Simulation summary

PBEsol run on cubic YScRhNi [F-43m, #216], neutral Sc_Rh, supercell size: 32 atoms, reference: pure elements finished: formation energy = 2.66 eV
r2SCAN run on trigonal Ti6GaSn2 [P31m, #157], neutral C_i, 27-atom host supercell finished: mean density of states in a window of roughly ±0.4 eV centred on EF = 0.807 states/eV per atom
PET-OMat-S (machine-learned potential) run on orthorhombic Y3Mn4Sn4 [Immm, #71] finished: incompressibility = 63 GPa
r2SCAN run on Ga4AlAs5 [Cm] finished: V/N = 22.8 Å³/atom
r2SCAN+rVV10 run on cubic Fe2CoGe [F-43m, #216], (110) surface, thickness t = 6.0 Å finished: magnetization M = 1.71 μ_B/atom
r2SCAN run on tetragonal Ca2Au3Zn4Sn [P-4m2, #115], neutral B_i, 30-atom host supercell finished: mean density of states in a window of roughly ±0.4 eV centred on EF = 0.373 states/eV per atom
r2SCAN run on Mg6AuZn [I4/mmm], (100) surface, 9.1 Å film finished: avg. NN distance rNN = 2.856 angstrom, film thickness measured between the outermost atomic centers = 7.443 angstrom, shortest interatomic distance d_min = 2.719 angstrom
PET-OMat-S (machine-learned potential) run on MgCd3HgTe5 [Cm], (010) surface, 4.6 Å film finished: specific surface energy = 0.16 J/m²
PBEsol run on hexagonal Ta2NbV3N6 [P-6, #174], neutral v_N, 36-atom host supercell finished: mean density of states in a window of roughly ±0.4 eV centred on EF = 0.352 states/eV per atom
HSE06 run on hexagonal diamond elemental silicon, Li_Si, 1 out of 48 (remark: doubtful) finished: total magnetic moment per cell = 1 μ_B
r2SCAN+D3(BJ) run on monoclinic Pt2CuS4 [P2/m, #10], Pd_Cu, 1 out of 4 finished: substitution energy = 0.61 eV
HISS+SOC run on rhombohedral Cd2HgO3 [R-3m, #166], (11-20) surface, thickness t = 6.8 Å (remark: doubtful: it includes the strain energy of another functional's geometry) finished: specific surface energy = 0.61 J/m²
r2SCAN run on monoclinic Zr3Ga7 [C2/m, #12] finished: mean density of states in a window of roughly ±0.2 eV centred on EF = 0.356 states/eV per atom
MACE-MPA-0 (machine-learned potential) run on hexagonal Tb2NiAs2 [P63/mmc, #194], Cu_Ni, 1 out of 6 finished: substitution energy = 0.34 eV
PBEsol run on tetragonal dimagnesium germanide [P4/nmm, #129], Cd_Mg (12-fold site), 1 out of 16 finished: substitution energy = 0.34 eV
r2SCAN run on tetragonal TiAl2 [I4/mmm, #139], neutral V_Ti, titanium-rich, 27 atoms/cell finished: formation energy = 2.03 eV
MS-B86bl run on tetragonal CuAuO2 [I4122, #98], Pb_Au, 1 out of 8 finished: mean density of states in a window of roughly ±0.4 eV centred on EF = 0.432 states/eV per atom
HSE06 run on hexagonal BaLaPt8B2 [P6/mmm, #191], neutral C_i, supercell size: 36 atoms, reference: pure elements (remark: doubtful: it includes the strain energy of another functional's geometry) finished: formation energy = 3.15 eV
r2SCAN run on anti-ThCr2Si2-type Gd2BiO2, (100) surface, thickness t = 3.9 Å (remark: doubtful) finished: E_vac − EF = 4.40 eV
r2SCAN run on Zr3O [P6322], (11-20) surface, 5.6 Å film finished: mean density of states in a window of roughly ±0.2 eV centred on EF = 0.782 states/eV per atom
PBEsol run on triclinic KSnH [P-1, #2], As_Sn, 1 out of 12 finished: theoretical occupied-unoccupied gap = 0.000 eV
r2SCAN run on cubic Fr2NaInF6 [Fm-3m, #225], (110) surface, thickness t = 9.5 Å finished: conduction band minimum below the vacuum level = 2.26 eV
HSE06 run on Au3Cu2 [I4/mmm], (110) surface, 8.0 Å film finished: mean density of states in a window of roughly ±0.2 eV centred on EF = 0.246 states/eV per atom
HSE03 run on Pd6CuAl2 [Fmmm] finished: theoretical band gap Eg = 0.00 eV